Mn₂K₂CsO₄ [Fddd, orthorhombic] by PBE+U -> net magnetization 1.00 μ_B/atom
ZnCdO₂ [P4̄m2, tetragonal], using the MgZnO₂ cell parameters by optB88-vdW -> wavenumber of the lowest-lying optical phonon at the Brillouin zone centre (negative if imaginary) 62.38 cm⁻¹